## tetragonal CoRuCu2Al8 (I4/mmm)
PW91 results
remark: doubtful: it includes the strain energy of another functional's geometry
formation energy referenced to the P4/mmm phases of RuCuAl4 and CoCuAl4: 4.764 meV per atom